Q: What does DFT (LDA) give for MoCo2 in Fd-3m (+2.4% biaxial strain in the (001) plane)?
A: The electronic DOS in a window of about ±0.2 eV centered on the Fermi energy is 1.925 states/eV per atom and the largest local magnetic moment (spin contribution) is 0.000 μB.

Q: What does DFT-r2SCAN give for ZrHfN2 in P4/mmm, #123?
A: The electronic DOS in a window of about ±0.2 eV centered on the Fermi energy is 0.303 states/eV per atom, the average electron speed at the Fermi level is 10.29 10⁵ m/s, the shear modulus (VRH average) is 163.5 GPa, the Hill-averaged Young's modulus is 409.9 GPa, the C11 is 486.7 GPa and the C12 is 229.7 GPa.